First-principles data

r²SCAN+rVV10 run on triclinic In4Sn4Bi3 (space group #2) finished: states at the Fermi level = 0.47 per eV per atom
r²SCAN run on orthorhombic Ti2AgN (space group #63) finished: states at the Fermi level = 0.45 per eV per atom
r²SCAN run on monoclinic La6Rh3Zn (space group #11) finished: states at the Fermi level = 0.80 per eV per atom
r²SCAN run on orthorhombic Mg5PdAg2 (space group #55) finished: states at the Fermi level = 0.32 per eV per atom
r²SCAN run on tetragonal Y2CuZn (space group #123) finished: states at the Fermi level = 0.62 per eV per atom
r²SCAN+rVV10 run on La7SnCl12 (space group R-3) finished: states at the Fermi level = 0.092 per eV per atom
r²SCAN run on tetragonal Ni5AuGa4 (space group #123) finished: states at the Fermi level = 0.45 per eV per atom
r²SCAN run on orthorhombic ordered LaGe1.5Si0.5 (space group #44) finished: states at the Fermi level = 0.43 per eV per atom
r²SCAN run on hexagonal Ba2Mg6Al3 (space group #189) finished: states at the Fermi level = 0.67 per eV per atom
r²SCAN run on tetragonal HfZr2Si2 (space group #127) finished: states at the Fermi level = 0.72 per eV per atom
r²SCAN run on DyOs2Si2 (space group I4/mmm) finished: states at the Fermi level = 0.51 per eV per atom
r²SCAN run on ScPt2Sn (space group Cmcm) finished: states at the Fermi level = 0.31 per eV per atom
r²SCAN+rVV10 run on trigonal Pt3Rh2Se10 (space group #164) finished: states at the Fermi level = 0.30 per eV per atom
r²SCAN run on orthorhombic La2RhGe3 (space group #69) finished: states at the Fermi level = 0.27 per eV per atom
r²SCAN run on Fe3Rh4Al (space group Pmmm) finished: states at the Fermi level = 0.61 per eV per atom
r²SCAN run on MgCu4Sn (space group F-43m) finished: states at the Fermi level = 0.14 per eV per atom